Calculated properties

trigonal Ge₂Si₅C₅ (P3m1, trigonal)
functional: GFN1-xTB (tight binding)
density of states within about 0.4 eV of the Fermi energy: 0.097 states/eV per atom

cubic HfRhNi₄ (F4̄3m, cubic), manganese substitutional on rhodium, 1 out of 4
functional: PBEsol
density of states within about 0.4 eV of the Fermi energy: 1.140 states/eV per atom
spin polarization P close to the Fermi level: -18.81 %
total spin magnetic moment of the cell: 8.235 μB
largest atomic spin magnetic moment: 3.756 μB

Th3P4-type Np₃As₄
functional: HSE06
density of states within about 0.4 eV of the Fermi energy: 0.181 states/eV per atom
spin polarization P close to the Fermi level: 49.13 %
largest atomic spin magnetic moment: 3.020 μB
measured: ordered moment = 1.7 μB (for Np, 0 K, Mössbauer spectroscopy)

NbNi2Sn (Fm-3m)
functional: r²SCAN
density of states within about 0.4 eV of the Fermi energy: 0.614 states/eV per atom

V2IrRh5 (Amm2)
functional: HSE12s
density of states within about 0.4 eV of the Fermi energy: 0.467 states/eV per atom

cubic V₆IrGe (Pm3̄, cubic), neutral iridium-site vacancy, 32-site supercell
functional: PBEsol
density of states within about 0.4 eV of the Fermi energy: 1.111 states/eV per atom

triclinic Ca₃IrSn₃ (P1̄, triclinic), neutral calcium self-interstitial, 28-site supercell
functional: PBEsol
density of states within about 0.4 eV of the Fermi energy: 0.412 states/eV per atom

tetragonal V₃RhAu (I4mm, tetragonal)
functional: r²SCAN
density of states within about 0.4 eV of the Fermi energy: 0.835 states/eV per atom